Q: What does PBEsol give for BaAu2SiSe4 (I222)?
A: The orientationally averaged effective hole mass (harmonic average) is 0.321 m0, the arithmetic mean of the Voigt and Reuss shear moduli is 9.65 GPa, the aggregate Young's modulus Y (VRH) is 26.39 GPa, the Poisson's ratio from the Hill-averaged bulk and shear moduli is 0.368 and the polycrystalline P-wave velocity is 2.587 km s⁻¹.

Q: What does HSE06 give for Co₃Ni₂Pt (P4/mmm, tetragonal) (remark: doubtful: it relaxed to a cell whose proportions differ from the given one's by over 8%)?
A: The net magnetic moment μ is 1.43 μB per atom.

Q: What does r2SCAN+SOC give for In₈TaHf₃ (I4/mmm, tetragonal)?
A: The theoretical band gap is 0.00 eV.

Task: estimate the PBE0 result for Sr₂H₄SeS₃ (Cm, monoclinic) (under uniaxial strain of -1% in the [001] direction).
Answer: theoretical band gap 5.04 eV

Q: What does LDA give for Pb₂CoI₆ (C2/m, monoclinic)?
A: The heat of formation is -0.66 eV/atom.

Q: What does PBEsol give for SnMgPb₂Te₄ (P4mm, tetragonal) (lattice fixed to that of Pb₂CdSnTe₄)?
A: The lowest q = 0 optical phonon frequency ν_opt (minus sign if imaginary) is 12.39 cm^-1.

Task: estimate the PBEsol result for Si₅C₃ (R3m, rhombohedral) (remark: without LO-TO splitting).
Answer: ω_max(Γ) 857 cm^-1

Task: estimate the rev-vdW-DF2 result for Ni3Zn3Si (R-3m) (remark: doubtful).
Answer: electronic density of states near the Fermi level (within about 0.2 eV) 0.507 states/eV per atom

Q: What does rSCAN give for AlW₃ (Pm3̄n, cubic)?
A: The electronic density of states near the Fermi level (within about 0.2 eV) is 0.391 states/eV per atom.

Task: estimate the PBEsol result for Ni₂W (Immm, orthorhombic) (biaxially strained by +1% in the (001) plane).
Answer: lowest q = 0 optical phonon frequency ν_opt (minus sign if imaginary) 137.5 cm^-1

Task: estimate the PET-OMat-S+D3(BJ) (machine-learned potential) result for Te₂P₂S (R3̄m, rhombohedral).
Answer: bulk modulus K 52 GPa

Task: estimate the r2SCAN+D3(BJ) result for Mg2Zn3Al (R-3m).
Answer: V/N 16.2 Å³/atom